DFT results

| Compound | Case | Method | Remark | Result |
|---|---|---|---|---|
| amorphous WO3 | Co on W's site | HSE06 hybrid DFT | this method missed its lab check; a learned potential made the glass; often inside a band | standard deviation of the vertical -2 → -3 trap level above the valence band edge, taken over sites 0.48 eV |
| a-ZrAlO (atomic ratio Zr:Al:O = 18.2:18.2:63.6) | point defect Pb_Al | HSE06 hybrid DFT | this method missed its lab check; a learned potential made the glass | standard deviation of the vertical +1 → 0 trap level above the valence band edge, taken over sites 0.40 eV; standard deviation of the vertical 0 → +1 trap level above the valence band edge, taken over sites 0.37 eV; standard deviation of the vertical 0 → -1 trap level above the valence band edge, taken over sites 0.45 eV; standard deviation of the vertical -1 → 0 trap level above the valence band edge, taken over sites 0.31 eV |